Computed values

hexagonal La-Pd-Pb compound LaPdPb (#189) (r2SCAN structure) was studied in HSE06, where its product of bulk resistivity and electron mean free path for current along a, with constant mean free path equals 58.3 ×10⁻¹⁶ Ω m², its ρλ along the c axis at constant λ equals 25.0 ×10⁻¹⁶ Ω m² and its resistivity scaling figure of merit ρλ (constant-λ approximation, from orientation-averaged σ) equals 40.4 ×10⁻¹⁶ Ω m². The etch step H2O2(g) → H2O (near the surface, with no covalent bond to it) + O (on its neighbour Si and the site's own Si), with the surface's Si-Si (the named bond) parted (the first reaction of H2O2 near the Si-Si back bond of (*Si)3SiF) on Si(111):H with one H per top Si (1.15 nm² cell) was studied in rev-vdW-DF2//r²SCAN+rVV10 (remark: r2SCAN+rVV10 missed its lab check on barriers; another bond may react more easily), where its barrier height measured from the adsorbed state equals 0.62 eV, its transition state energy with respect to the separated reactants equals 0.38 eV, its activation energy of the reverse reaction equals 4.94 eV and its overall activation barrier (maximum energy increase from any state to a subsequent one) equals 0.62 eV. An O atom (bonded to 2 In and 1 Ga; 2.68 Å from the defect) at an O vacancy (charge 0; the missing O was bonded to 1 Ga and 3 Zn; nearest metals Ga at 1.6 Å, Zn at 1.7 Å, Zn at 2.5 Å, Zn at 2.6 Å and Zn at 3.7 Å) in low-density a-InGaZnO4 model with ρ = 5.24 g·cm⁻³ was studied in LAK on r²SCAN geometries (remark: such values missed their lab check; a learned potential made the glass), where its electric quadrupole coupling constant C_Q of the O-17 nucleus equals 5.52 MHz. Within PW6B95-D3(BJ)//ωB97X-D3(BJ), the gas-phase formation of Mo(NH2NH)Cl3 and HCl from MoCl4 and N2H4 by protonolysis (remark: the same calculation in ωB97M-V missed its lab check on activation energies; the saddle lies below the separated products) is found to have a ΔH‡ (298 K, triplet path, vs. separated reactants) of -20.3 kJ mol⁻¹. An In atom (bonded to 5 O; 2.76 Å from the defect) at an O vacancy holding two H (charge 0; as two H on metals; the missing O was bonded to 1 In and 3 Ga; nearest metals Ga at 2.1 Å, Ga at 2.1 Å, In at 2.3 Å, Ga at 2.8 Å and In at 3.5 Å) in amorphous In-Ga oxide (In:Ga = 1:5) was studied in LAK on r²SCAN geometries (remark: such values missed their lab check, which had only other elements; a learned potential made the glass), where its nuclear quadrupole interaction constant C_Q(¹¹⁵In) equals -136 MHz. Within rev-vdW-DF2, CH3CH2CHC on the Al/Rh-terminated (110) surface of RhAl is found to have a smallest bond length between C of the adsorbate and Rh of the surface of 2.07 Å, a smallest bond length between C of the adsorbate and Al of the surface of 2.10 Å and a longest C-C bond length in the adsorbate of 1.53 Å. AlH2 on the Al/Co-terminated (110) surface of CoAl was studied in rev-vdW-DF2, where its adsorbate net charge from Bader charge analysis equals 0.64 e, its adsorption-induced work function shift Δφ for a surface area of 0.91 nm² per adsorbate equals -0.01 eV and its ω_max of the adsorbate (harmonic) equals 1881 cm⁻¹. Within rev-vdW-DF2, Ni(CH3N(CH3)CH2CHN(CH3)CH3) adsorbed on Ni-terminated δ-Ni2Si(100) (axes b < a < c) is found to have a carbon–carbon bond length in the adsorbate of 1.51 Å. Within r²SCAN, V_O defect in a stack of a-HfO2 sandwiched between TaN(001) electrodes, with added O at an areal density of 4.8 nm⁻² (5.7 Å from the electrode's outer plane at interface 1, in the amorphous HfO2, at a site bonded to 3 Hf, 8.0×10¹³ per cm²) (remark: one site in one model; only metastable here; another charge is nearly as low) is found to have a charge state at the electrode Fermi level of 0.00 e, a number of electrons the electrode gains from the defect, from Bader analysis of -0.01 and a shortest cross-vacancy Hf-Hf distance of 3.30 Å. Within ωB97M-V//ωB97X-D3(BJ), the gas-phase dissociative ionization e⁻ + Hf(EtCp)(NMe2)2 → Hf(EtCp)(NMe2) + NMe2⁺ + 2 e⁻ (remark: not checked against measurements; spin-contaminated; a ground state's spin is unsure; the ion is taken intact, though it has a lower isomer) is found to have a 0 K thermochemical threshold energy of 12.73 eV. Within r²SCAN+rVV10//rev-vdW-DF2, NH2NH(ads) → NH2(ads) + NH(ads) on W(110) (remark: the same calculation in rev-vdW-DF2 missed its lab check) is found to have a barrier height from the adsorbed reactant to the transition state of 0.45 eV. substitutional N on the O site in amorphous In-Zn-O (In:Zn = 1:3) (at an O site originally bonded to Zn at 1.96 Å, Zn at 1.96 Å, Zn at 1.99 Å, In at 2.18 Å) was studied in r²SCAN (remark: a learned potential made the glass; not checked against measurements, and a related check on crystals missed; one site in one model; may include the glass's own relaxation; in a larger cell the conduction band may take its electrons), where its (1-/1+) defect level above the top of the valence band equals 0.42 eV. the gas-phase dissociative electron attachment e⁻ + Hf(CH2tBu)Cl3 → Hf(CH2tBu)Cl2⁻ + Cl was studied in PBE0-D3(BJ)//ωB97X-D3(BJ) (remark: not checked against measurements), where its 0 K thermochemical threshold energy equals 4.42 eV. gaseous Si(O)HBr (name: bromohydridooxosilicon) was studied in r²SCAN-D4//ωB97X-D3(BJ) (remark: not checked against measurements), where its E(neutral) − E(anion) with both at the neutral equilibrium geometry equals 0.40 eV, its adiabatic electron affinity equals 1.55 eV and its VDE of the anion equals 2.54 eV. amorphous Ni5Al3 (melt-quenched) was studied in r²SCAN on PBEsol geometries (remark: a learned potential made the glass), where its approximate nickel share of the summed partial densities of states at the Fermi energy equals 95 % and its approximate aluminum share of the summed partial densities of states at the Fermi energy equals 5 %. the first transition state in the aqueous cleavage of the Si-O bond of Si(OH)3-OH by acetic acid (3 further explicit waters, etchant at 1 mol/L, associative path; at this point: Si-O forms and H transfer) was studied in B3LYP-D4/C-PCM, where its d(Si–O) for the bond to the leaving group equals 1.666 Å, its imaginary-mode frequency ν_i (magnitude) equals 273 cm⁻¹, its Si···O distance for the bond being formed equals 2.009 Å and its attack angle relative to the bond to the leaving group equals 85 °.